r2SCAN meta-GGA run on Mg2 Pb2 S5 Sn1 (R3m), at 4 GPa finished: calculated Eg^dir = 1.004 eV
HSE06 hybrid DFT run on Nb1 O7 Sn2 Ta1 (Cm) finished: calculated Eg^dir = 2.759 eV
HSE12s run on C2 Ge1 Si1 (R3m), at 10 GPa finished: calculated Eg^dir = 2.909 eV
HSE06 hybrid DFT run on Ag1 K1 Mg1 S1 Se1 (P-1) finished: calculated Eg^dir = 2.982 eV
HSE06 hybrid DFT run on S4 Se1 Sn1 (P2/m) finished: calculated Eg^dir = 2.045 eV
HSE06 hybrid DFT run on scandium(III) selenide (Pnma), (001) biaxial strain, ε = +3% finished: calculated Eg^dir = 0.951 eV, elastic strain energy = 15.68 meV atom⁻¹, avg. in-plane stress (+ = tension) = 3.733 GPa [experiment: unstrained Sc2Se3 (Fddd): band gap 2.13 eV]
HSE06 hybrid DFT run on alpha-lithium iodate, (0001) plane strained biaxially by +1.6%, remaining dimensions unchanged finished: calculated Eg^dir = 5.289 eV
HSE06 hybrid DFT run on Cd3 Mg1 Se1 Te3 (P3m1) finished: calculated Eg^dir = 1.411 eV
HSE06 hybrid DFT run on Ba2SbBr (P4/mmm) (remark: doubtful) finished: calculated Eg^dir = 0.305 eV
SCAN0 run on Al1 N3 Sc2 (Immm), at 6 GPa finished: calculated Eg^dir = 3.832 eV
HSE06 hybrid DFT run on Al3 Ga2 In1 Sb6 (P3m1), (11-20) plane strained biaxially by +2%, remaining dimensions unchanged finished: calculated Eg^dir = 0.508 eV, elastic strain energy = 9.368 meV atom⁻¹, avg. in-plane stress (+ = tension) = 2.385 GPa
HISS run on Bi1 Na2 Se1 Te3 Y1 (Pm), (010) biaxial strain, ε = +1% finished: calculated Eg^dir = 2.490 eV
PBEsol0 run on Be2 Cd1 Se2 Te4 Zn3 (C2) finished: calculated Eg^dir = 2.653 eV
DFT (PBEsol) run on zircon-type ZrSiO4, (110) biaxial strain, ε = +4.5% finished: calculated Eg^dir = 4.629 eV
DFT (PBEsol) run on Cd8 Se1 Te7 (P-4m2) finished: calculated Eg^dir = 0.568 eV
HSE06 hybrid DFT run on Ca1 O6 Sc2 Ti1 (R-3) finished: calculated Eg^dir = 5.400 eV, arithmetic mean of the Voigt and Reuss shear moduli = 67.09 GPa, aggregate Young's modulus Y (VRH) = 168.1 GPa, elastic stiffness constant C11 = 312.3 GPa, elastic stiffness constant C12 = 101.9 GPa, elastic stiffness constant C13 = 38.97 GPa
HSE06 hybrid DFT run on Al2 N3 Sc1 (I-4m2), at 5 GPa finished: calculated Eg^dir = 3.639 eV
LDA (VWN) run on Hf1 O4 Sn1 (I4_1/amd) finished: calculated Eg^dir = 2.602 eV
evGW0@r²SCAN run on potassium fluoroselenite (P2_1/m), uniaxially strained by +1.6% along [100] finished: calculated Eg^dir = 7.595 eV
HSE06 hybrid DFT run on SrPbF6 (R-3) finished: calculated Eg^dir = 6.237 eV, arithmetic mean of the Voigt and Reuss shear moduli = 16.88 GPa, aggregate Young's modulus Y (VRH) = 43.75 GPa, elastic stiffness constant C11 = 58.66 GPa, elastic stiffness constant C12 = 14.94 GPa, elastic stiffness constant C13 = 32.36 GPa
GLLB-SC run on barium selenite (P2_1/m) finished: calculated Eg^dir = 6.412 eV
DD-RSH-CAM run on Ag2 Cl6 Na1 Sc1 (R3), (0001) biaxial strain, ε = +0.75% finished: calculated Eg^dir = 6.309 eV
HSEsol run on Al1 B1 Ga1 Sb3 (Imm2) finished: calculated Eg^dir = 0.589 eV, hole effective mass mh* harmonically averaged over directions = 0.155 m_e
DFT (PBEsol) run on Ca2 I1 O6 Sc1 (R3) finished: calculated Eg^dir = 2.561 eV
HSE06 hybrid DFT run on alpha-GeTe (R3m), +3% uniaxial strain along [11-20], other dimensions held finished: calculated Eg^dir = 1.109 eV
HSE06 hybrid DFT run on As4 Cd4 Cs1 K2 Rb1 (C2/m), uniaxially strained by -1.2% along [001] finished: calculated Eg^dir = 0.474 eV
DD-r²SCANH+SOC run on gallium trichloride (P-1), at 3 GPa finished: calculated Eg^dir = 6.655 eV
DD-RSH-CAM run on orthorhombic silicon disulfide (Ibam) finished: calculated Eg^dir = 5.673 eV
HSE06 hybrid DFT run on Al3 As3 In1 Sb1 (P3m1), (10-10) biaxial strain, ε = +3% finished: calculated Eg^dir = 0.707 eV, elastic strain energy = 18.73 meV atom⁻¹, avg. in-plane stress (+ = tension) = 3.746 GPa
TPSSh run on Al1 B1 P2 (P-4m2) finished: calculated Eg^dir = 1.428 eV
N12-SX run on Al1 Bi2 O6 Sc1 (R3), (0001) biaxial strain, ε = +0.75% finished: calculated Eg^dir = 4.356 eV
HSE06@PBE run on La1 O2 Rb1 (R-3m) finished: calculated Eg^dir = 4.929 eV